GaAs in F-43m, recoiling As atom, bonded to 4 Ga, 144-atom cell at 0 K, kicked about 3° off [111], 68° from pointing at a bonded neighbour, on a line that passes 2.1 Å from the Ga atom 4.2 Å ahead, one trajectory after a recoil of 11.9 eV by r2SCAN molecular dynamics → elapsed time t at peak PE 170.1 fs, PKA displacement at the potential energy maximum 3.91 Å, closest approach between any two arsenic atoms in the cell 2.34 Å, closest approach between any arsenic atom and any gallium atom in the cell 2.22 Å, closest approach between any two gallium atoms in the cell 2.43 Å
gas-phase reaction Si(OtBu)4 → Si(OH)(OtBu)3 + Me2C=CH2 by transition-state theory on ωB97M(2)//PBE0-D3(BJ) (remark: not checked against measurements) → log10 of the high-pressure-limit unimolecular rate constant k∞ in s⁻¹ at 200 °C -11.6, log10 of the high-pressure-limit unimolecular rate constant k∞ in s⁻¹ at 300 °C -7.1, log10 of the high-pressure-limit unimolecular rate constant k∞ in s⁻¹ at 400 °C -3.8
the sublimation In2(C7H10F6NO2)2(Me)4(s) → In2(C7H10F6NO2)2(Me)4(g) (C7H10F6NO2 has SMILES COCCNCC([O-])(C(F)(F)F)C(F)(F)F), molecular crystal, space group P21/c, 2 formula units per primitive cell by rev-vdW-DF2 (remark: this method missed its lab check on differences between like compounds; this functional's sublimation energies depend on the pseudopotentials) → magnitude of the static lattice energy (vibrations neglected) 167.6 kJ/mol, latent heat of sublimation at 298 K 160.9 kJ/mol, negative of the intermolecular contribution to the lattice energy (−U$_{inter}$) 175.1 kJ/mol, ΔE$_{relax}$ (isolated molecule, crystal geometry → optimized geometry) -7.5 kJ/mol
surface reaction cyclo[CH(O)CHCH$_2$CHCHCH](ads) → cyclo[CCH(O)CHCHCHCH$_2$](ads) + H(ads) on Rh(211) by harmonic transition-state theory on optB88-vdW//rev-vdW-DF2 (remark: the same calculation in rev-vdW-DF2 missed its lab check on barriers) → 200 °C forward rate constant, log10(k/s⁻¹) 7.7, 300 °C forward rate constant, log10(k/s⁻¹) 8.6, 400 °C forward rate constant, log10(k/s⁻¹) 9.3, log10 k$_b$ (s⁻¹ per site, unit coverages) at 300 °C 6.1
antiferroelectric orthorhombic (Pbca) HfO$_2$ doped with nitrogen at 9.38% of the anion sites and compensated by vacancies at 4.69% of the oxygen sites, Hf$_{32}$O$_{55}$N$_6$ supercell, cell shape and volume relaxed to zero stress by DFT (LDA) (remark: not checked against measurements) → relative energy (polar Pca2_1 phase = 0) -12.8 meV per formula unit
clean Ru(0001) surface, reaction Ru(EtCp)2 → C14H17Ru* + H* (by C-H scission; Ru(EtCp)2 = bis(ethylcyclopentadienyl)ruthenium) at a full inhibitor layer of benzotriazole (bound by benzotriazole → C6H5N3*; 1.9 per nm²), 10 Pa gas pressure, 1.57 nm² cell by transition-state theory on rev-vdW-DF2//r2SCAN+rVV10 (remark: not checked against measurements; assumes that the H is carried off; with estimated vibrations) → base-10 logarithm of the per-site net rate in s⁻¹ at 150 °C, assuming no competing reactions 4.2, base-10 logarithm of the per-site net rate in s⁻¹ at 250 °C, assuming no competing reactions 3.9, base-10 logarithm of the per-site net rate in s⁻¹ at 350 °C, assuming no competing reactions 3.3
acid hydrolysis of the Si–N bond in the SiCN cluster model Si(NH$_2$)$_3$-NHSi(CH$_3$)$_3$ by aqueous H$_3$O⁺, associative attack at 1 molar etchant, with 3 more water molecules included explicitly by ωB97M-V/C-PCM//B3LYP-D4 (remark: this method missed its lab check; the vibrations don't confirm a saddle) → ΔG(TS6, Si–N cleavage) vs. separated reactants at 25 °C -42.6 kJ/mol
O interstitial in amorphous InGaZnO$_4$, defect with q = -1, O coordination: 2 × Ga (1.99, 2.03 Å) + 1 × In (2.31 Å) by DFT-r2SCAN (remark: a learned potential made the glass) → Bader effective charge of that O -1.09 e
non-polar orthorhombic (Pbcn) HfO2 with Co on 3.12% of the cation sites and compensating vacancies on 1.56% of the O sites, stress-free, one quasi-random Hf31CoO63 cell by r2SCAN+rVV10 (remark: not checked against measurements) → computed VBM–CBM gap (counting any defect levels) 1.92 eV
mono-H-terminated Si(100)-(2×1) (one H bonded to each dimer atom), etch step (*Si)2(*SiH)SiH + HBr(g) → (*Si)2SiHBr + *SiH2 (HBr breaking the Si-Si dimer bond), cell area 1.18 nm² by HSE06-D3(BJ)//r2SCAN+rVV10 (remark: r2SCAN+rVV10 missed its lab check on barriers) → activation barrier relative to the adsorbed state 1.21 eV, E$_{TS}$ − E$_{separated}$ reactants 1.02 eV, reverse activation barrier, E$_a$,rev 2.04 eV, maximum energy climb along the reaction path, from any state to a later one 1.21 eV
ScSi in Cmcm, off-center Cl on Sc's site by RPBE + defect scattering theory (remark: not checked against measurements) → isotropic average of the dilute-limit defect resistivity per at.% 52.0 μΩ cm per at.%
amorphous In-Zn oxide (In:Zn = 1:3), O atom (bonded to 1 In and 3 Zn; 2.80 Å from the defect) at interstitial H (charge +1; as a hydroxyl; nearest metals Zn at 2.3 Å, Zn at 2.4 Å, Zn at 2.5 Å, Zn at 2.6 Å and Zn at 2.7 Å) by HSE06 on r2SCAN geometries (remark: such values missed their lab check; a learned potential made the glass; the sign means little, as η is near 1) → C_Q (e²qQ/h) of ¹⁷O 0.97 MHz
wurtzite CdS in P63mc, As on S's site by DD-RSH-CAM (remark: an unsure finite-size correction; this method missed its lab check) → transition level (5+/3+) above E$_v$ 0.48 eV, transition level (5+/3+) below E$_c$ 2.33 eV
Ta(HI)NI on N-terminated ε-TaN(10$\bar{1}$1) by optB88-vdW//rev-vdW-DF2 (remark: the same calculation in rev-vdW-DF2 missed its lab check; some starts fell apart, so it may be short-lived) → formation energy relative to Ta(s), HI(g), NH$_3$(g) and H$_2$(g) -4.17 eV
gas-phase formation of ZnHCl and BH$_2$Cl from ZnCl$_2$ and BH$_3$ via ligand exchange by collision-limit rate theory on r2SCAN-D4//ωB97X-D3(BJ) (remark: not checked against measurements; no saddle was found, and the real rate may be far lower) → upper bound on log10(k$_∞$/cm³ molecule⁻¹ s⁻¹) at 100 °C -9.6, upper bound on log10(k$_∞$/cm³ molecule⁻¹ s⁻¹) at 200 °C -9.4, upper bound on log10(k$_∞$/cm³ molecule⁻¹ s⁻¹) at 300 °C -9.3, upper bound on log10(k$_∞$/cm³ molecule⁻¹ s⁻¹) at 400 °C -9.3
Al$_3$Zr in I4/mmm, tetragonal, tetragonal D0_23, Zr excess of 0.2 at.% by RPBE + transition-state theory with r2SCAN vibrations (remark: the same calculation in r2SCAN missed its lab check on diffusion in compounds; a lower path may exist) → diffusion activation energy Q of Al in the c direction at 300 °C (net atomic transport, not tracer) 2.10 eV, log10 of the mass-transport (non-tracer) diffusion coefficient of Al along the c axis in cm²/s at 100 °C -30.5, log10 of the mass-transport (non-tracer) diffusion coefficient of Al along the c axis in cm²/s at 300 °C -20.6, log10 of the mass-transport (non-tracer) diffusion coefficient of Al along the c axis in cm²/s at 400 °C -17.8
electron-impact fragmentation of ZrCl(OH) gas into the cation Zr(OH)⁺ and the atomic anion Cl⁻ by PBE0-D3(BJ)//ωB97X-D3(BJ) (remark: not checked against measurements; a ground state's spin is unsure) → thermochemical threshold at 0 K 7.83 eV
Al in Fm-3m, jump of one host Al atom into a neighboring Al vacancy, 2.83 Å jump with fractional vector 0, 0.5, 0.5 by RPBE (remark: not checked against measurements) → energy barrier E$_b$ 0.58 eV
amorphous indium gallium oxide with an atomic In:Ga ratio of 3:1, O atom (bonded to 2 In and 1 Ga; 2.29 Å from the defect) at interstitial H (charge +1; as a hydroxyl; nearest metals In at 2.7 Å, In at 2.8 Å, In at 2.8 Å, Ga at 3.0 Å and In at 3.2 Å) by HSE06 on r2SCAN geometries (remark: such values missed their lab check; a learned potential made the glass; includes a lasting rearrangement of the glass; the sign means little, as η is near 1) → C_Q (e²qQ/h) of ¹⁷O 4.35 MHz
reaction SiHFClI(g) → SiHFCl(g) + I(g) by CCSD(T)//ωB97X-D3(BJ) (remark: not checked against measurements) → bond dissociation energy D_0 3.22 eV
gas-phase reaction GaH2(SiMe3) → GaH + SiHMe3 by CCSD(T)//PBE0-D3(BJ) (remark: not checked against measurements) → H$_{TS}$ − H$_{reactants}$ at 298 K, single step 133.4 kJ/mol
single gas-phase pair of neutral Sc and As atoms, lowest electronic state found, relative to the separated-atom limit by scalar-relativistic Hartree-Fock (remark: not checked against measurements) → pair interaction energy at an interatomic distance of 0.6 Å 681.7 eV, pair interaction energy at an interatomic distance of 0.7 Å 414.5 eV, pair interaction energy at an interatomic distance of 0.8 Å 267.9 eV, pair interaction energy at an interatomic distance of 0.9 Å 176.8 eV, pair interaction energy at an interatomic distance of 1 Å 116.9 eV, pair interaction energy at an interatomic distance of 1.1 Å 76.89 eV
clean (010)-oriented NiSi surface (Pnma convention, b shorter than a and c), surface Ni atom (bonded to 4 Si, and to As of the adsorbate; 0.2 Å above the adsorbate-free surface's top heavy atom) beside intact adsorbed AsH3, adsorbed at a surface density of 0.89 × 10¹⁴ per cm² by PBEsol ΔSCF on r2SCAN+rVV10 geometries (remark: its lab check passed, but had no case like this; the thin slab distorts; the surface is metastable, as it has a lower form; its calibration, in a metal, may not carry over; at best metastable, as a reacted form is lower) → Ni 2p3/2 binding energy (referenced to the Fermi level, calibrated to one measured line) 853.14 eV
3R-MoS$_2$ in R3m, rhombohedral, Sn$_\text{Mo}$ center, using elemental reference phases for the atomic chemical potentials by rev-vdW-DF2 with HSE06 band edges (remark: not checked against measurements) → formation energy with the Fermi level at midgap 4.95 eV, q minimizing the formation energy E$_f$(q) at E$_F$ = E$_g$/2 above the VBM -1 e
monoclinic HfO$_2$, Al$_\text{Hf}$-Al$_\text{Hf}$ associate, in the q = 0 charge state by DFT-r2SCAN (remark: such values missed their lab check) → initial-state O 1s core-level shift (CLS) in binding energy vs. pristine bulk, mean over 2 atoms 0.7 Å from the defect centre 1.80 eV, initial-state O 1s core-level shift (CLS) in binding energy vs. pristine bulk, mean over 2 atoms 2.7 Å from the defect centre -0.13 eV, initial-state O 1s core-level shift (CLS) in binding energy vs. pristine bulk, mean over 2 atoms 2.8 Å from the defect centre -0.21 eV, initial-state O 1s core-level shift (CLS) in binding energy vs. pristine bulk, mean over 2 atoms 3.0 Å from the defect centre -0.22 eV, initial-state O 1s core-level shift (CLS) in binding energy vs. pristine bulk, mean over 2 atoms 3.3 Å from the defect centre -0.29 eV, initial-state O 1s core-level shift (CLS) in binding energy vs. pristine bulk, mean over 2 atoms 4.0 Å from the defect centre -0.15 eV
InGaZnO$_4$ (space group R3m) doped with 3.1×10²¹ cm⁻³ Zr on 25% of the In sites, Ga and Zn ordered into separate layers, periodic impurities in the neutral charge state, lattice vectors from r2SCAN before doping, SOC off by TASK on r2SCAN geometries (remark: not checked against measurements) → doped-to-undoped band velocity ratio at the Fermi surface, corrected for supercell band folding 0.85, spectral weight of the unfolded band at the Fermi surface 78 %, Zr band character at E$_F$ 12 %, contribution of the replaced host atom to the band at the Fermi surface before doping 5.8 %
RuAl in Pm-3m, free-standing 1.05 nm thick (110) film, 5 atomic layers, with 7.9 N atoms/nm² adsorbed in an ordered layer on the top face by RPBE on rescaled r2SCAN geometries (remark: this method missed its lab check on elements' work functions) → electron work function W, mean of the top and bottom sides 5.06 eV
the aqueous cleavage of the Ge-H bond of GeH(SiH3)F-H (a cluster model of SiGe) by HF2⁻, 3 further explicit waters, etchant at 1 mol/L, associative path by ωB97M-V/C-PCM//B3LYP-D4 (remark: this method missed its lab check; ωB97M-V's barriers for Ge and SiGe are far above those from measured etch rates) → overall free-energy barrier ΔG‡ (25 °C, largest climb from the reactants or any earlier minimum) 119.7 kJ/mol, log10 of the Eyring rate constant per bond (s⁻¹) at 25 °C and 1 M etchant -8.2
the gas-phase dissociative ionization e⁻ + AlH(iBu) → Al(iBu)⁺ + H + 2 e⁻ by PBE0-D3(BJ)//ωB97X-D3(BJ) (remark: not checked against measurements) → thermochemical threshold at 0 K 9.10 eV
H-atom loss on electron ionization of gaseous SiH$_2$FBr (products: SiHFBr⁺ + H + 2 e⁻) by PBE0-D3(BJ)//ωB97X-D3(BJ) (remark: not checked against measurements) → thermochemical threshold at 0 K 11.75 eV
IrAl in Pm$\bar{3}$m, cubic, unsupported 1.82-nm-thick nanosheet with (111) faces, made, 21 atomic layers thick, Al-terminated top and bottom, current in the [1$\bar{2}$1] direction at 300 K by RPBE on rescaled r2SCAN geometries (remark: not checked against measurements) → ballistic Landauer conductance per width 8.95 G₀/nm, area-specific ballistic conductance G$_{bal}$/A 0.378 ×10¹⁵ S/m², ballistic conductance per unit area normalised by its bulk value 1.16, conductivity relative to bulk at the same constant relaxation time 0.926
clean Si$_{0.5}$Ge$_{0.5}$(001) 2x1, reaction GeH4(g) → GeH3* + H* (dissociative adsorption) at the two atoms of one dimer (bare Si and bare Si), surface supercell of 2.46 nm² by RPBE//r2SCAN+rVV10 (remark: not checked against measurements; one random arrangement of the alloy) → adsorption energy before reaction (negative if bound) 0.03 eV, E$_{rxn}$ (product vs. separated reactants) -1.70 eV